formula  symmetry  system  method  remark  result
Pb6SnSe4Te3  Cm  point defect Se_{Pb}^{×} (site 4 of 6), 42-atom cell  SOGGA11-X  doubtful  theoretical largest gap near EF 1.556 eV; theoretical energy gap between occupied and unoccupied states 1.556 eV
intermetallic Ti2NbPd  P4/mmm  -  r²SCAN+SOC  doubtful: it includes the strain energy of another functional's geometry  ΔHf -0.3 eV per atom
orthorhombic CaVO3  -  (100) surface, 5.3 Å film  PET-OMat-S (machine-learned potential)  -  surface formation energy 0.8 J/m^2
intermetallic FeIr2  C2/m  (100) surface, 18.6 Å film  r2SCAN  not the ground state; doubtful  work function φ 5.0 eV